Computed values

MACE-MPA-0 (machine-learned potential) gives tetragonal Pt₃NiNb₈ (space group I4mm, tetragonal) an isotropic shear modulus μ (Hill approximation) of 70.34 GPa, an aggregate Young's modulus Y (VRH) of 189.3 GPa, a frequency of the highest optical mode at Γ in the computed cell of 216.8 cm⁻¹, an alloy formation enthalpy from the P4/nmm parent compounds Nb₂Pt and Nb₂Ni of -7.933 meV atom⁻¹, a Poisson's ratio (Hill) of 0.345 and a longitudinal sound speed in the polycrystalline material of 5.119 km s⁻¹.
SevenNet-0 (machine-learned potential) predicts that Au2Ag8In (space group C2/m) has a lowest q = 0 optical phonon frequency ν_opt (minus sign if imaginary) of 49.83 cm⁻¹.